Calculated properties

the gas-phase reaction Ru(C2H5)Cp(CO)2 + Si(NH2)4 → Ru(NHSi(NH2)3)(C2H5)(CO)2 + CpH, second reactant: a molecular model of an amino group; surface modeled: silicon nitride by transition-state theory with Eckart tunneling on PW6B95-D3(BJ)//ωB97X-D3(BJ) (remark: not checked against measurements; another of the model's groups binds in the highest saddle, which may lie too low) → log10 of the high-pressure-limit rate constant (cm³ molecule⁻¹ s⁻¹) at 100 °C -30.4, log10 of the high-pressure-limit rate constant (cm³ molecule⁻¹ s⁻¹) at 200 °C -27.4, log10 of the high-pressure-limit rate constant (cm³ molecule⁻¹ s⁻¹) at 300 °C -25.5, log10 of the high-pressure-limit rate constant (cm³ molecule⁻¹ s⁻¹) at 400 °C -24.1
H-terminated Si(001)-(2×1) except at the reaction site, reaction SiH3CH3(g) → SiH3* + CH3* (dissociative adsorption; SiH3 goes to the Ge atom and CH3 to the Si atom) at the two atoms of one dimer (bare Si and bare Ge), 2.36 nm² supercell by rev-vdW-DF2//r2SCAN+rVV10 (remark: not checked against measurements) → reactant adsorption energy (negative if bound) -0.51 eV, reaction energy from separated reactants to product -1.93 eV
one Ir atom on suspended single-layer 1H-MoS2 with a pair of neighbouring V_S in the upper face, adsorbed from above, 79-atom sheet supercell by r2SCAN+rVV10 → HOMO energy relative to the vacuum level on the atom's side -5.63 eV, absolute LUMO level on the vacuum scale, atom side -5.09 eV
the gas-phase reaction AsH2Et → AsH2 + Et by a collision-limit estimate on ωB97M-V//PBE0-D3(BJ) (remark: not checked against measurements) → common logarithm of an upper bound on the high-pressure-limit rate constant in s⁻¹ at 200 °C -8.5, common logarithm of an upper bound on the high-pressure-limit rate constant in s⁻¹ at 300 °C -3.7, common logarithm of an upper bound on the high-pressure-limit rate constant in s⁻¹ at 400 °C -0.3